compound, space group, case, theory, remark, result
hydroxylated anatase TiO2 (001) facet with 4.7 singly coordinated OH groups per nm², -, "O atom (in ClMoO2; bonded to Mo, and to Ti of the surface) of the adsorbed product of the step O-H* + MoO2Cl2 → O-MoO2Cl* + HCl, at a coverage of 0.78/nm²", PBEsol ΔSCF on r2SCAN+rVV10 geometries, "its lab check passed, but had no case like this; the real surface's full reconstruction is left out; the product may have lower forms", O 1s binding energy shift relative to the substrate peak 0.77 eV
H transfer from adsorbed CH3CH(CH3)NCCH2 to the Ni/Si-terminated NiSi(010) surface (unit cell with b < a < c) to give CH3C(CH3)NCCH2* and H*, -, -, RPBE//rev-vdW-DF2, not checked against measurements, "reaction energy E_rxn, non-interacting separate adsorbates 0.27 eV"
N vacancy close to the GaN(1-100)/SiO2 interface, -, "d_int = 0.5 Å in GaN (interface #1), 1NN shell: 3 Ga, 1 Si", HSE06 hybrid DFT, one site in one model; one charge is only metastable; this method missed its lab check, "Et − Ev (-2/-3), a-SiO2 5.55 eV; CTL (-2/-3) depth below the a-SiO2 CBM 1.92 eV"
amorphous GeSe network, -, "reaction Ge-Ge + NH3 → Ge-NH2 + H-Ge of one molecule with one Ge-Ge bond, one typical bond, r = 2.47 Å, attacked Ge with CN_Se = 2 and CN_Ge = 2, leaving Ge with CN_Se = 2 and CN_Ge = 2, leaving-atom angles to the bond 91°/102°/151°", transition-state theory on r2SCAN+rVV10, not checked against measurements; a learned potential made the glass; no tunnelling or back reaction, "log₁₀ A (pre-exponential factor A in s⁻¹, with zero-point correction, 25 °C) 14.9; common logarithm of the rate constant in s⁻¹ at T = 400 °C, given a molecule neighboring the bond -2.8; log10 per-bond rate (s⁻¹, equilibrated with 1 bar of gas, 400 °C) -10.4; log₁₀ A (pre-exponential factor A in s⁻¹, with zero-point correction, 400 °C) 13.4; common logarithm of the rate constant in s⁻¹ at T = 900 °C, given a molecule neighboring the bond 3.6; log10 per-bond rate (s⁻¹, equilibrated with 1 bar of gas, 900 °C) -3.6"
unmodified platinum (111), -, "ordered monolayer of the carboxylic acid C7H6O2 (R-COOH → RCOO* + ½ H2, R = phenyl), Γ = 5 molecules nm⁻², 2/cell", BEEF-vdW on rev-vdW-DF2 geometries, not checked against measurements, energy of reaction per attached molecule starting from the unfunctionalised substrate and the gas (negative if downhill) -0.14 eV; surface work function prior to functionalisation 5.92 eV
5-fold site on the ScF3(100) surface, -, "top Sc atom (originally bonded to 5 F) carrying 3 C2H5 (the surface has 3 F fewer), 1.62 nm² slab cell", r2SCAN+rVV10, includes a rearrangement of the surface, "net Bader charge on the Sc atom 2.09 e; combined Bader charge of the ligands -1.62 e; Sc atom outward displacement 0.01 Å; minimum bond length of the Sc atom to the surface 2.01 Å; CN of Sc to the surface (remaining bonds, excluding ligands) 3"
α-cristobalite SiO2(101) with 4.9 single silanols per nm², -, "band of the bend of OH bonded to Si (mixed with the Si-O stretch of OH bonded to Si; motion of the slab's own bonds; 2 modes per cell) at the reacting site before the step O-H* + HfBr4 → O-HfBr3* + HBr, 1.6 nm² cell", r2SCAN+rVV10, -, fraction of the band's vibrational character from the assigned motion 59 %
otherwise clean Si(001)-2x1 strained in plane by +1.5%, -, "reaction SiH2Cl* → SiHCl* + H* (decomposition of an adsorbed fragment; the group's H moves to a surface Si atom that is two bonds from its site) at the two atoms of one dimer (Si-SiH2Cl and Si-Cl), in-plane supercell area 2.44 nm²", RPBE//r2SCAN+rVV10, not checked against measurements; a bare dimer is flat rather than buckled in some state; on this stretched face a flat dimer may be lower; the reference surface relaxed to a lower form, "reaction energy to the product, at the best site found -0.78 eV"
orthorhombic Hf0.5Zr0.5O2(100)/amorphous SiO2 stack, -, "O vacancy with 2 La in place of Hf and Zr beside it (charge -2; 0.8 Å into the orthorhombic Hf0.5Zr0.5O2 from the interface; nearest its centre are La at 1.7 Å, O at 1.9 Å and La at 1.9 Å) in a stack", PBEsol on HSE06 geometries, atoms' shifts narrowly missed their lab check; one small model of the interface; the alloy is an ordered stand-in, defect-induced initial-state Si 2p CLS of a single atom at 3.7 Å from the centre of the defect -0.39 eV; defect-induced initial-state O 1s CLS of a single atom at 3.9 Å from the centre of the defect -0.83 eV; defect-induced initial-state O 1s CLS of a single atom at 4.0 Å from the centre of the defect -0.63 eV; defect-induced initial-state Si 2p CLS of a single atom at 4.0 Å from the centre of the defect -0.57 eV; defect-induced initial-state Si 2p CLS of a single atom at 4.3 Å from the centre of the defect -0.48 eV; defect-induced initial-state O 1s CLS of a single atom at 4.4 Å from the centre of the defect -0.02 eV
reaction MoHCp(CO)3* + O* → MoHCp(CO)2* + CO2* on Mo(110) precovered with 11.4 O per nm², -, slab cell with a surface area of 1.75 nm², RPBE//rev-vdW-DF2, "a bond is so stretched that an adsorbate may be little more than its pieces; it may split as it lands; the layer rearranges into a lower form than its reference; the layer has a lower arrangement that the search missed; the barrier may be far too high, as the path may not begin at the reactant's lowest pose; the layer rearranges into a higher form than its reference, and a lower one may exist", transition-state energy relative to the separately adsorbed reactants 2.75 eV
"amorphous mixed oxide of indium, gallium and zinc in the atomic proportions 3:2:1", -, "O atom (bonded to 1 In and 2 Ga; 2.85 Å from the defect) at an O vacancy holding one H (charge -1; as H on metal; the missing O was bonded to 1 In and 2 Ga; nearest metals Ga at 1.8 Å, In at 2.4 Å, Ga at 2.8 Å, In at 3.4 Å and Ga at 3.5 Å)", LAK on r2SCAN geometries, "such values missed their lab check; a learned potential made the glass; it may ionize in a larger cell; metals trap two of the electrons, and in HSE06 such forms are almost never as stable as charge +1", nuclear quadrupole coupling constant C_Q of ¹⁷O 5.28 MHz
Al3Ru2, I4/mmm, "free-standing 1.26 nm thick (101) film, [1-1-1] transport at 300 K, 21-atomic-layer slab with two Al-terminated surfaces, each cleaved 0.58 Å above the underlying Al layer", RPBE on rescaled r2SCAN geometries, not checked against measurements, conductance per unit width in the ballistic limit (Fermi energy shifted by -0.2 eV) 4.91 G₀/nm; conductance per unit width in the ballistic limit (Fermi energy shifted by -0.1 eV) 5.60 G₀/nm; conductance per unit width in the ballistic limit (Fermi energy shifted by +0.1 eV) 4.84 G₀/nm; conductance per unit width in the ballistic limit (Fermi energy shifted by +0.2 eV) 4.00 G₀/nm